First-principles data

| Compound | Case | Method | Average transverse effective charge Z*T of Hf [e] | Average transverse effective charge Z*T of O [e] |
|---|---|---|---|---|
| HfO2, polar orthorhombic phase (Pca21) | (011) film, 0% epitaxial strain | r2SCAN+rVV10 | 5.20 | -2.60 |